formula & symmetry & system & method & remark & surface energy [J/m²] \\
\hline
Ge3C & P-6m2 & (11-20) surface, 7.2 Å film & DFT (PBEsol) & - & 0.10 \\
(010) orthorhombic AsGaIn2Sb2 surface & Imm2, orthorhombic & thickness t = 13.5 Å & PBE+D3 & doubtful: it includes the strain energy of another functional's geometry & 0.54 \\
(101) CuAl2-type AgIn2 surface & - & thickness t = 6.7 Å & r2SCAN meta-GGA & - & 0.55 \\
rhombohedral CdMnTe2 (cadmium manganese telluride) & R3m, rhombohedral & (11-20) facet, thickness t = 6.9 Å & vdW-DF2 & not the ground state; doubtful: it includes the strain energy of another functional's geometry & 0.39 \\
(101) tetragonal thallium indium diselenide surface & I4/mcm, tetragonal & thickness t = 10.4 Å & PET-OMat-S (machine-learned potential) & - & 0.32 \\
tetragonal BaNiS2 (barium nickel sulfide) & P4/nmm, tetragonal & (100) facet, thickness t = 4.4 Å & r2SCAN meta-GGA & doubtful: it includes the strain energy of another functional's geometry & 0.66 \\
orthorhombic HfTiB2 (hafnium titanium boride) & Pmn2_1, orthorhombic & (100) facet, thickness t = 9.4 Å & DFT (PBE) & doubtful: it includes the strain energy of another functional's geometry & 2.90 \\
(11-20) hexagonal AsBa2CSc surface & P-6m2, hexagonal & thickness t = 6.3 Å & DFT (PBE) & - & 0.29 \\